First-principles data

compound; space group; method; remark; result
Al2Ag6Ni3Ir; P3m1; HSE06 hybrid DFT; -; density of states within about 0.4 eV of the Fermi level 0.344 states/eV per atom
HgCaSr4; P4/mmm; r2SCAN meta-GGA; -; bulk modulus 17 GPa
Sn2CrTe2F2; P-4m2; HSEsol; not the ground state; net moment 0.00 μB per atom
SnGe2SeTe2; P-3m1; DFT (PBEsol); -; energy of formation -0.19 eV per atom
ZnSb2Te; R3m; rev-vdW-DF2; without LO-TO splitting; top optical phonon 194 cm⁻¹
LiIn2BiSe2; I-4m2; r2SCAN meta-GGA; -; energy of formation -0.66 eV per atom
LaMnSb2; P4/nmm; DFT-LDA; -; net moment 0.00 μB per atom
BaHgSb2; P4/nmm; r2SCAN meta-GGA; -; calculated band gap 0.00 eV